Simulation summary

Q: What does DD-RSH-CAM with spin-orbit coupling give for Cs₃FrCl₄ [No. 229]?
A: The calculated energy band gap is 8.26 eV.

Q: What does hybrid DFT (HSE06) give for LuCuS2 [P21/c]?
A: The calculated energy band gap is 2.38 eV.

Task: estimate the r2SCAN+U result for NaMo₂O₁₃P₃ [No. 2].
Answer: calculated energy band gap 2.80 eV

Q: What does hybrid DFT (HSE06) give for BiGd₄O₄Cl [No. 65]?
A: The calculated energy band gap is 2.20 eV.

Q: What does hybrid DFT (HSE06) give for ordered CsSr₀.₅Ca₀.₅Br₃ [No. 12]?
A: The calculated energy band gap is 5.77 eV.

Q: What does DFT (r2SCAN) give for Hf4Ta3N8 [R-3m]?
A: The calculated energy band gap is 0.00 eV.

Q: What does hybrid DFT (HSE06) give for RePS [No. 31]?
A: The calculated energy band gap is 0.00 eV.

Q: What does hybrid DFT (HSE06) give for Ru₂Sc₃AgTe₃ [No. 44]?
A: The calculated energy band gap is 0.27 eV.